Simulation summary

Compound, Space group, Method, E_form [eV/atom]
RbMgCuC4, I-4m2, r2SCAN, 0.60
CsCdAlSe3, C222_1, r2SCAN, -1.08